Calculated properties

Ga1 In1 Se1 Te1 in P3m1
functional: PBE+D3(BJ)
V/N: 29.7 Å^3/atom